Calculated properties

Formula & Symmetry & System & Method & Remark & G_ball/W [G₀/nm] & Ballistic electrical conductance divided by cross-section area [×10¹⁵ S/m²] & Ballistic conductance per unit area normalised by its bulk value & Ratio of electrical conductivity to that of the bulk for a common constant relaxation time \\
\hline
PtSi & Pnma & unsupported (100) film with a thickness of 1.68 nm, made, 24-atomic-layer slab, both surfaces Si-terminated, unrelaxed spacing of 0.96 Å to the subsurface Pt layer, T = 300 K, transport along [001] & PBEsol on rescaled r²SCAN geometries & not checked against measurements & 8.08 & 0.373 & 0.938 & 0.696 \\